Pb₃S₂Se in P-3m1, #164, S_{Se}⁰ defect, 36-atom supercell
functional: WC
calculated largest energy gap near the Fermi level: 0.267 eV
calculated gap between the highest occupied and lowest unoccupied levels: 0.267 eV

Cu₃In₂AlO₆ in C2/m, #12
functional: GGA-PBEsol
a: 11.58 Å
lattice parameter b: 3.137 Å
lattice parameter c: 9.399 Å
mass per unit volume: 6.048 g/cm^3
average nearest-neighbor distance ⟨d_NN⟩: 1.894 Å
cell angle beta (conventional cell): 119.1 °

RuIr(11-20) surface in P-6m2, #187, 8.1 Å thick film
functional: GGA-PBE
remark: doubtful: it includes the strain energy of another functional's geometry
surface energy σ: 3.30 J m⁻²

ordered Sc₀.₅In₀.₅N(1 1 0) surface in P4/mmm, #123, 9.0 Å thick film
functional: GGA-PBE
remark: doubtful: it includes the strain energy of another functional's geometry
surface energy σ: 0.80 J m⁻²

ordered W₀.₆Mo₀.₄(1 1 0) surface in I4/mmm, #139, 6.7 Å thick film
functional: GGA-PBEsol
average nearest-neighbor distance ⟨d_NN⟩: 2.658 Å
geometric slab thickness excluding atomic radii: 4.311 Å
shortest interatomic distance: 2.653 Å

CuI in P3m1, #156, two-dimensional crystal, N = 3 layers
functional: PBE+D3(BJ)
directional harmonic mean hole mass ⟨1/m_h*⟩⁻¹: 0.510 m0

LaTaO₄(0 1 0) surface in P2/c, #13, 11.3 Å thick film
functional: r2SCAN+D3(BJ)-ATM
surface energy σ: 0.84 J m⁻²

AlB₃N₄, two-dimensional crystal
functional: r2SCAN+D4
conduction band minimum below the vacuum level: 1.18 eV

Zr₂NbN₃ in P-3m1, #164, B_{N} defect (next to 6 Zr), substituted fraction x = 1/12
functional: GGA-PBE
N(E) within ~0.4 eV of E_F: 0.340 states/eV per atom

Cs₂InAlBr₄Cl₂ in I4/mmm, #139
functional: SevenNet-0+D3(BJ) (machine-learned potential)
remark: doubtful: the cell and its end members may not have kept one structure
mixing enthalpy with respect to Fm-3m Cs₂InAlBr₆ and Fm-3m Cs₂InAlCl₆: 1.880 meV/atom

GaAlPAs in Pmm2, #25, Zn_{Al} defect, substituted fraction x = 1/8
functional: SCAN
remark: doubtful: it includes the strain energy of another functional's geometry
substitution energy E_sub: 1.41 eV

Cd3S2Se in P3m1
functional: r²SCAN
calculated minimum direct band gap: 1.117 eV

W₂CTa in R-3m, #166, In_{Ta} defect, substituted fraction x = 1/7
functional: r²SCAN
N(E) within ~0.4 eV of E_F: 0.459 states/eV per atom

BaPbF₂ClI in Pm, #6
functional: GGA-PBEsol
remark: doubtful
directional harmonic mean hole mass ⟨1/m_h*⟩⁻¹: 1.060 m0

Heusler LiAg2Sn in Fm-3m, (110) surface, 9.3 Å film
functional: PBE+D2
N(E) within ~0.2 eV of E_F: 0.286 states/eV per atom

SrPbO₃ in Imma, #74
functional: r²SCAN
mass per unit volume: 7.629 g/cm^3
average nearest-neighbor distance ⟨d_NN⟩: 2.235 Å
a: 5.934 Å
lattice parameter b: 8.394 Å
lattice parameter c: 5.993 Å
mean Sr–neighbor distance (5 nearest neighbors): 2.570 Å
experiment: SrPbO3 (perovskite, Pnma): density = 7.828 g/cm³ (from unit-cell volume)